At the r²SCAN level, ZrO2 (Pca21) shows a relative change in cell parameter a (%) for a relative volume change of 1% of 0.37, a percent change in lattice parameter b per 1% change in volume of 0.29 and a percentage change in lattice constant c for a volume change of 1% of 0.35.
According to r²SCAN, B1 Ca1 O4 Sc1 (Pnma) has a relative change in cell parameter a (%) for a relative volume change of 1% of 0.20, a percent change in lattice parameter b per 1% change in volume of 0.39 and a percentage change in lattice constant c for a volume change of 1% of 0.41.
According to r²SCAN, Li2 Nb1 O6 Ta1 (R3) has a relative change in cell parameter a (%) for a relative volume change of 1% of 0.37 and a percentage change in lattice constant c for a volume change of 1% of 0.25.
According to r²SCAN, C2 N1 Ti3 (Immm) has a relative change in cell parameter a (%) for a relative volume change of 1% of 0.33, a percent change in lattice parameter b per 1% change in volume of 0.34 and a percentage change in lattice constant c for a volume change of 1% of 0.34.
According to r²SCAN, Cu8 O7 (I-4m2) has a relative change in cell parameter a (%) for a relative volume change of 1% of 0.43 and a percentage change in lattice constant c for a volume change of 1% of 0.14.
According to r2SCAN+rVV10, As2 Ge3 Te6 (R-3m) has a relative change in cell parameter a (%) for a relative volume change of 1% of 0.19 and a percentage change in lattice constant c for a volume change of 1% of 0.62.
At the r²SCAN level, Ba4 F4 Ga2 Mn1 S6 (Cmce) shows a relative change in cell parameter a (%) for a relative volume change of 1% of 0.30, a percent change in lattice parameter b per 1% change in volume of 0.26 and a percentage change in lattice constant c for a volume change of 1% of 0.44.
According to r2SCAN+U+rVV10, CdCl2-type nickel(IV) oxide has a relative change in cell parameter a (%) for a relative volume change of 1% of 0.05 and a percentage change in lattice constant c for a volume change of 1% of 0.89.